Calculated properties

DFT-PBEsol predicts that BeSiZr (space group P63/mmc) (-3% equibiaxial strain in (11-20)) has an E(ε) − E(0) of 29.41 meV atom⁻¹ and a direction-averaged in-plane stress σ_ip (positive for tension) of -11.49 GPa.

PET-MAD-S 1.6 (machine-learned potential) predicts that Na2HCl (space group R-3m) (+2% biaxial strain in the (0001) plane) has an E(ε) − E(0) of 2.354 meV atom⁻¹ and a direction-averaged in-plane stress σ_ip (positive for tension) of 0.987 GPa.